Computed values

| Compound | Symmetry | System | Theory | Remark | Result |
|---|---|---|---|---|---|
| gaseous WOI | - | name: iodooxotungsten | ωB97M-V//ωB97X-D3(BJ) | not checked against measurements; a ground state's spin is unsure | adiabatic electron affinity 2.01 eV |
| gaseous AlMe(NH2)2 | - | name: diamido(methyl)aluminium | ωB97M-V//ωB97X-D3(BJ) | not checked against measurements | adiabatic ionization energy 8.95 eV |
| HfSiO4 | I4_1/amd | As atom occupying an O lattice site | r2SCAN | - | distance from the As atom to its nearest neighbour, O (charge +5) 1.71 Å; displacement of the As atom from the lattice site (charge +5) 1.39 Å; distance from the As atom to its nearest neighbour, O (charge +3) 1.86 Å; displacement of the As atom from the lattice site (charge +3) 1.15 Å; distance from the As atom to its nearest neighbour, O (charge +2) 1.89 Å; displacement of the As atom from the lattice site (charge +2) 0.93 Å |
| dried amorphous SiO2, with strained, exposed Si and 1.4 free OH per nm² | - | C atom (bonded to 3 H and Si; C-Si 1.85 Å) of intact adsorbed SiMe3(NMe2), coverage 0.69 per nm² | PBEsol ΔSCF on r²SCAN+rVV10 geometries | not checked against measurements; one small patch, and a learned potential made the glass; the surface is metastable, as it has a lower form | core-level C 1s binding-energy shift (relative to C bonded to 3 H and Si in gaseous SiMe3(NMe2)) 0.08 eV |
| pristine (010) facet of Pnma NiSi (smallest lattice constant b) | - | C atom (bonded to 3 H and O) of intact adsorbed SiMe3(OMe), coverage 0.89 per nm² | r²SCAN ΔSCF on r²SCAN+rVV10 geometries | not checked against measurements; the thin slab distorts; the surface is metastable, as it has a lower form | core-level C 1s binding-energy shift (relative to C bonded to 3 H and O in gaseous SiMe3(OMe), after adding the adsorbate-free surface's work function) -0.53 eV; initial-state part of the C 1s shift (relative to C bonded to 3 H and O in gaseous SiMe3(OMe), after adding the adsorbate-free surface's work function) 1.98 eV; final-state (screening) part of the C 1s shift (relative to C bonded to 3 H and O in gaseous SiMe3(OMe), after adding the adsorbate-free surface's work function) -2.51 eV |
| interstitial O in amorphous In-Ga-Zn oxide (In:Ga:Zn = 2:1:1) | - | at a site where it rests at charge 0 as a peroxide ion, with O bonded to In at 2.19 Å, In at 2.19 Å, and O bonded to Zn at 1.94 Å, Zn at 2.04 Å | HSE06 | a learned potential made the glass; not checked against measurements, and a related check on crystals missed; the RPA puts such levels lower in energy; one site in one model | transition level below conduction band (0/-2) 0.91 eV |
| gas-phase dissociation SnMe3(iPr)⁺ → SnMe2(iPr) + CH3⁺ | - | - | ωB97M-V//ωB97X-D3(BJ) | not checked against measurements | dissociation energy at 0 K 4.93 eV |
| SiH2I2 on wurtzite-type ZnO(10-10) bearing 3.0 singly coordinated OH, 3.0 bridging OH and 3.0 molecular H2O per nm² | - | coverage 0.75 per nm², reacted: split into SiOH3I (with OH from the surface, unbound) and I (on Zn), 1 I-Si bond opened | rev-vdW-DF2//r²SCAN+rVV10 | not checked against measurements; other products may be lower | reactive adsorption energy from the gas (negative if exothermic) -1.80 eV |
| step BF* + H* → HF* + B* on the (211) facet of Rh | - | - | r²SCAN+rVV10//rev-vdW-DF2 | not checked against measurements; the slab's lower magnetic state isn't used | reaction energy (each species adsorbed separately) 1.49 eV |
| gaseous SnCp | - | name: (cyclopentadienyl)tin | binary-encounter-Bethe (BEB) theory on Hartree-Fock orbitals with an ωB97M-V threshold | not checked against measurements | peak total electron-impact ionization cross section 16.1 Å²; electron energy at the peak of the ionization cross section 61 eV |
| reaction H2O* + I* → HI* + OH* on Al-terminated θ-CuAl2(001) | - | - | RPBE//rev-vdW-DF2 | not checked against measurements | reaction energy (each species adsorbed separately) 0.53 eV |
| a-In–Ga–Zn–O with cation ratio In:Ga:Zn = 3:1:1 | - | Ga atom (bonded to 5 O; 3.28 Å from the defect) at an O vacancy holding one H (charge +1; as H on metal; the missing O was bonded to 3 In; nearest metals In at 2.1 Å, In at 2.1 Å, In at 2.1 Å, Ga at 3.5 Å and In at 3.8 Å) | r2SCAN | not checked against measurements; a learned potential made the glass; without the cell's charged background, about 0.2 eV higher per unit of positive charge; with the core hole its sign may differ | initial-state Ga 1s binding-energy shift (relative to its element's mean in the defect-free film) -0.03 eV; initial-state Ga 1s binding-energy shift (relative to the same atom without the defect) 0.01 eV |